First-principles data

Task: estimate the rev-vdW-DF2//r2SCAN+rVV10 result for the reaction GaCH3* → Ga* + CH3* (decomposition of an adsorbed fragment; the group's CH3 moves to a surface Ge atom that is bonded to its site) bridging neighbouring atoms of two dimers in one row (Si and Si) on otherwise bare Si0.5Ge0.5(001)-2×1 surface, biaxially strained by −2.0% to match the in-plane lattice of Si (slab model with a 2.36 nm² lateral cell) (remark: not checked against measurements; one random arrangement of the alloy; the reference surface relaxed to a lower form).
Answer: reaction energy, E(products) − E(reactants) -0.52 eV

Q: What does HSE06 on r2SCAN geometries give for an In atom (bonded to 5 O; to 6 O without the defect; 3.70 Å from the defect) at an O vacancy holding two H (charge +2; as one H on metal and a hydroxyl; the missing O was bonded to 1 In, 1 Ga and 1 Zn; nearest metals Zn at 1.9 Å, Ga at 1.9 Å, In at 2.3 Å, Ga at 3.3 Å and In at 3.7 Å) in In-Ga-Zn oxide (amorphous, 3:2:1 metal atomic ratio) (remark: such values missed their lab check, which had only other elements; a learned potential made the glass)?
A: The QCC C_Q for In-115 is 140 MHz.

Task: estimate the ωB97X-D3(BJ) result for a ligand-exchange intermediate for WH(O)2Cl(g) + BH3(g) → WH2(O)2(g) + BH2Cl(g) (singlet, whose only reacting bonds are the old W-Cl and the new W-H, off the path).
Answer: entropy minus the summed entropies of the isolated reactants, all at 1 bar and 298 K -132.2 J/(mol K), additional inter-reactant O–B bond distance 1.36 Å, order of the additional oxygen-boron bond between the two reacting species from Mayer analysis 1.11 and total Hirshfeld charge of the reactant 1 fragment -0.07 e

Q: What does LAK on r2SCAN geometries give for F-43m AlAs with [Si_Al] = 1.4×10²¹ cm⁻³ (6.25% of Al sites) (periodically repeated neutral dopants, lattice constants fixed at the undoped r2SCAN values, no SOC) (remark: not checked against measurements)?
A: The height of the Fermi level above the conduction band bottom for rigid-band doping of the pure crystal to the same free-electron density is 0.445 eV and the Fermi-level DOS of the undoped crystal in the rigid-band approximation (RBA) at the same electron density n is 5.6e+21 per eV per cm³.

Task: estimate the HSE result for an yttrium–zirconium defect pair (YHf–ZrHf) in baddeleyite-type hafnia (charge 0, spin 1/2, about C1 symmetry, nucleus: O with 1 Zr at 1.99 Å, 1 Hf at 2.10 Å and 1 Y at 2.16 Å, 2.9 Å from the atom with the most spin).
Answer: ¹⁷O HFC principal value Aii (lowest in magnitude) -0.39 MHz, oxygen-17 hyperfine interaction tensor eigenvalue with the middle absolute value -0.65 MHz, ¹⁷O A-tensor eigenvalue of largest magnitude -13.2 MHz and core contribution to the ¹⁷O Fermi contact term 3.42 MHz

Q: What does HSE06 ΔSCF give for an Al atom (bonded to 1 H at 1.73 Å and 4 N at 1.93 to 1.99 Å; bonded to the added H; 4.2 Å into the Al0.25Ga0.75N from the interface at the N face (000-1) of Al0.25Ga0.75N) at interstitial H (charge -1; 4.8 Å into the Al0.25Ga0.75N from the interface at the N face (000-1) of Al0.25Ga0.75N) in a stack of Al2O3 film on the Al0.25Ga0.75N(0001) substrate (remark: atoms' shifts narrowly missed their lab check; one small model of the interface; the glass has partly ordered; the frozen core made Al's shifts 12% off in test molecules)?
A: The Al 2p binding energy shift with respect to the same atom without the defect is -0.66 eV.

Task: estimate the LDA result for antipolar orthorhombic (Pbca) ZrO2 with La on 6.25% of the cation sites and compensating vacancies on 1.56% of the O sites (clamped to the polar phase's (001) plane at +1% biaxial strain, in its own lowest orientation, one quasi-random Zr30La2O63 cell) (remark: not checked against measurements).
Answer: relative energy with respect to the ferroelectric Pca2_1 film -10.5 meV per formula unit

Task: estimate the LAK on r2SCAN geometries result for an O atom (bonded to 1 In, 2 Ga and 1 Zn; 3.38 Å from the defect) at interstitial H (charge -1; as a hydroxyl; nearest metals Ga at 2.4 Å, In at 2.4 Å, Ga at 2.5 Å, Zn at 2.6 Å and Ga at 2.7 Å) in amorphous In-Ga-Zn oxide (In:Ga:Zn = 1:4:1) (remark: such values missed their lab check; a learned potential made the glass; metals trap two of the electrons, and in HSE06 such forms are almost never as stable as charge +1).
Answer: ¹⁷O quadrupolar coupling constant C_Q -2.38 MHz

Task: estimate the collision-limit rate theory on r2SCAN-D4//ωB97X-D3(BJ) result for TiH2I2 + SiH4 → TiH3I + SiH3I (gas-phase ligand exchange) (remark: not checked against measurements; no saddle was found, and the real rate may be far lower; the pair may lose H2 instead).
Answer: log10 of an upper limit on the rate constant (cm³ molecule⁻¹ s⁻¹) at 100 °C in the high-pressure limit -27.2, log10 of an upper limit on the rate constant (cm³ molecule⁻¹ s⁻¹) at 200 °C in the high-pressure limit -23.2, log10 of an upper limit on the rate constant (cm³ molecule⁻¹ s⁻¹) at 300 °C in the high-pressure limit -20.6 and log10 of an upper limit on the rate constant (cm³ molecule⁻¹ s⁻¹) at 400 °C in the high-pressure limit -18.8

Task: estimate the r²SCAN result for Si on Ga's site with added H near the interface of Si3N4 on the polar faces of GaN (3.3 Å from the Si3N4/Ga-face GaN(0001) interface (interface 1), on the GaN side) (remark: one site in one model; the passivant doesn't stay bonded at the defect; not checked against measurements).
Answer: E_bind(H) referenced to H interstitial 4.9 Å deep in GaN, EF at valence-band maximum of GaN, positive for binding -0.33 eV and binding energy (bound if positive) versus interstitial H at a depth of 4.9 Å in GaN, Fermi energy at mid-gap of GaN -0.33 eV

Task: estimate the r²SCAN result for a Ga atom (bonded to 5 O; 3.90 Å from the defect) at an O vacancy with one H 2.7 Å away (charge -1; as H on metal; the missing O was bonded to 3 In; the metals nearest to the vacant site are Ga at 1.6 Å, In at 2.1 Å, In at 2.1 Å, In at 2.2 Å and In at 3.9 Å) in amorphous In-Ga-Zn oxide (In:Ga:Zn = 10:1:1) (remark: such values missed their lab check; a learned potential made the glass; it may ionize in a larger cell; metals trap two of the electrons, and in HSE06 such forms are almost never as stable as charge +1).
Answer: C_Q(⁷¹Ga) -22.8 MHz and electric field gradient asymmetry parameter 0.71

Q: What does DD-PBE0 on HSE06 geometries give for a gallium–nitrogen defect pair (GaHf–NO) in HZO in Pc, #7 (polar orthorhombic phase, Hf and Zr in alternate (001) planes, charge -1, spin 1/2, on the O site with 2 Hf and 1 Zr at a mean 2.11 Å, about C1 symmetry, nucleus: Zr with 6 O at 2.02 to 2.31 Å and 1 N at 2.25 Å, 2.25 Å from the atom with the most spin) (remark: this charge is never the stable one; the isotropic part lacks core polarization)?
A: The b(⁹¹Zr) (axial hf coupling, A∥ = a + 2b) is -0.74 MHz.

Task: estimate the r²SCAN result for a solute In atom at the [1-10] symmetric tilt CSL boundary Σ19(331) in FCC Cu (solute at its minimum-energy site, area per solute 1.11 nm²).
Answer: shortest In-Cu distance from the solute 2.47 Å, Q_Bader(In solute) 0.46 e and volume of the Voronoi polyhedron around the In solute 14.3 Å³

Task: estimate the rev-vdW-DF2 result for an ordered monolayer of the phosphonic acid C4H11O3P (R-PO(OH)2 → RPO3H* + H*, R = butyl, H* on a surface anion) on bare rutile SnO2(110) (remark: not checked against measurements; sensitive to the slab's thickness; a small difference, which magnifies errors; at one density or more, not every molecule is bonded to the surface; at one density or more, protons moved, so the layer isn't quite the equation's product; at one density or more, a proton has passed between the heads, so the equation gives their average form).
Answer: energy change per molecule added on taking the packing density from 3.11 to 4.66 per nm² (negative if energy is released) -1.4 eV

Task: estimate the B3LYP-D4/C-PCM result for the Si(OH)3-NHSi(NH2)3 cluster (model of Si3N4) at the intermediate of aqueous Si-N bond cleavage by the HF2⁻ anion (3 further explicit waters, etchant at 1 mol/L, associative path; at this point: adduct).
Answer: internuclear distance of the scissile Si–N bond to the leaving group 2.006 Å, Si–F distance to the incoming group 1.713 Å and bond angle between the newly attached and departing groups 176 °

Q: What does rev-vdW-DF2 give for N₂H₄(ads) → NH₂NH(ads) + H(ads) on Ir(111) at a CH₂CHCH₂ precoverage of 2.9 nm⁻² (surface cell area 1.03 nm²) (remark: not checked against measurements; the layer rearranges into a higher form than its reference, and a lower one may exist)?
A: The energy change of the surface reaction, each species adsorbed on its own is -0.41 eV.

Q: What does HSE06 on r2SCAN geometries give for AlSb in F-43m (in tension along [111], other stresses relaxed) (remark: the same calculation in r2SCAN missed its lab check)?
A: The ideal tensile strength (ITS) estimate at the critical strain from r2SCAN is 11.3 GPa.

Task: estimate the GGA-PBEsol result for one adsorbed H atom on an Pd(100) substrate.
Answer: adatom–Pd bond length (shortest) at the lowest-barrier diffusion transition state 1.71 Å, zTS − z_top(clean) for the lowest-barrier hop 0.91 Å, Bader partial charge at the lowest-barrier hop's transition state -0.05 e and unsigned Hirshfeld spin moment of the adatom in the transition state for the easiest hop 0.00 μB

Q: What does harmonic transition-state theory on RPBE//rev-vdW-DF2 give for CH3OH* → CH3O* + H* on Ru(10-15) with 2.4 Me-amd per nm² (1.69 nm² cell, Me-amd: N,N'-dimethylacetamidinate)?
A: The log₁₀(k_−1/s⁻¹), reverse step, per site with θ = 1 for each reacting adsorbate, T = 300 °C is 8.8.

Task: estimate the GGA-PBEsol result for an indium-vacancy complex (InCo–VCo) in hcp cobalt in P63/mmc, #194 (in the lowest-energy configuration along its migration path) (remark: a rival form or path lies close; the same calculation in RPBE missed its lab check).
Answer: defect relaxation volume 4.4 Å³

Q: What does r²SCAN give for manganese hopping between interstitial positions in zirconium orthosilicate in I41/amd, #141 (path: the lowest for long-range travel along one line, charge +3) (remark: the supercell may bias an open shell's anisotropy; not checked against measurements)?
A: The diffusion barrier at -1.5% volume change under isotropic (hydrostatic) strain is 0.721 eV, the diffusion barrier at +1.5% volume change under isotropic (hydrostatic) strain is 0.684 eV, the hopping barrier for (001) biaxial strain of -2% is 0.799 eV, the hopping barrier for (001) biaxial strain of +2% is 0.609 eV, the lowest migration barrier over all orientations with uniaxial stress along [100] giving -1% strain is 0.760 eV and the lowest migration barrier over all orientations with uniaxial stress along [100] giving +1% strain is 0.714 eV.

Q: What does B3LYP-D4/C-PCM give for the second transition state in the aqueous oxidation of the Cd-S bond of Cd(OH)(H2O)2-SH (a cluster model of CdS) by Br2 (3 further explicit waters, etchant at 1 mol/L, multistep oxidation; at this point: Br-Br breaks and 2 H transfers)?
A: The internuclear distance of the scissile Cd–S bond to the leaving group is 2.641 Å and the imaginary frequency magnitude is 638 1/cm.

Q: What does a collision-limit estimate on r2SCAN-D4//PBE0-D3(BJ) give for the gas-phase reaction AlH2Me → AlH2 + Me (remark: not checked against measurements)?
A: The common logarithm of an upper bound on the high-pressure-limit rate constant in s⁻¹ at 200 °C is -17.9, the common logarithm of an upper bound on the high-pressure-limit rate constant in s⁻¹ at 300 °C is -11.7 and the common logarithm of an upper bound on the high-pressure-limit rate constant in s⁻¹ at 400 °C is -7.4.

Q: What does r²SCAN give for a Ga atom (bonded to 4 O; 3.86 Å from the defect) at an O vacancy holding one H (charge +1; as H on metal; the missing O was bonded to 3 Ga; nearest metals Ga at 1.5 Å, Ga at 1.9 Å, Ga at 3.4 Å, Ga at 3.6 Å and Ga at 3.6 Å) in amorphous In-Ga oxide (In:Ga = 1:5) (remark: such values missed their lab check; a learned potential made the glass; includes a lasting rearrangement of the glass)?
A: The C_Q(⁷¹Ga) is 22.7 MHz and the electric field gradient asymmetry parameter is 0.60.